MS-B86bl gives GaB₅N₄P₂ (P6̄m2) (remark: doubtful: it includes the strain energy of another functional's geometry) an enthalpy of formation of 0.22 eV/atom.

LDA predicts that In₃Al₅PAs₇ (Pm) (remark: doubtful: it includes the strain energy of another functional's geometry) has an enthalpy of formation of -0.37 eV/atom.